Computed values

Ga₆N₃P₂As (P3m1), Mg(Ga) defect (site 1 of 6), 16.7% Mg substitution | DFT (r2SCAN) | a 3.482 Å | length of lattice vector c 18.39 Å | average of the 4 shortest interatomic distances from the doping site 2.461 Å | relative variation of the volume per atom 0.842 %
TaRe₂ (I4/mmm), (110) facet, 11.1 Å thin film | DFT-PBEsol | ⟨dNN⟩ 2.638 Å | separation of the film's two opposite outermost atomic planes 9.093 Å | minimum distance between any two atoms 2.583 Å